{"formula": "α-quartz SiO2(0001) with 9.7 geminal silanols per nm²", "case": "etch step (*O)2SiF2 + SF4(g) → (*O)SiF3 + *OSF3 (SF4 breaking the Si-O back bond), 1.44 nm² cell", "xc": "transition-state theory on RPBE//r2SCAN+rVV10", "remark": "r2SCAN+rVV10 missed its lab check on barriers", "log10(r/s⁻¹) for barrier crossing per vacant site from the gas at 1 Torr and 25 °C": -53.7, "log10(r/s⁻¹) for barrier crossing per vacant site from the gas at 1 Torr and 250 °C": -30.8, "log10(r/s⁻¹) for barrier crossing per vacant site from the gas at 1 Torr and 600 °C": -18.4}
{"formula": "(100) silicon with a 2×1 dimer reconstruction and every dimer atom singly F-terminated", "case": "etch step (*Si)2(*SiF)SiF + ClF(g) → (*Si)(*SiF)SiF2 + *SiCl (ClF breaking the Si-Si back bond), computational cell spanning 1.18 nm² in the surface plane", "xc": "transition-state theory on r2SCAN+rVV10", "remark": "this method missed its lab check on barriers; a lower path may exist", "log10(r/s⁻¹) for barrier crossing per vacant site from the gas at 1 Torr and 25 °C": 1.1, "log10(r/s⁻¹) for barrier crossing per vacant site from the gas at 1 Torr and 250 °C": 1.9, "log10(r/s⁻¹) for barrier crossing per vacant site from the gas at 1 Torr and 600 °C": 2.4, "log10 of the rate constant in s⁻¹ for reaction from the adsorbed state at 25 °C": 6.4, "log10 of the rate constant in s⁻¹ for reaction from the adsorbed state at 250 °C": 9.1, "log10 of the rate constant in s⁻¹ for reaction from the adsorbed state at 600 °C": 10.6}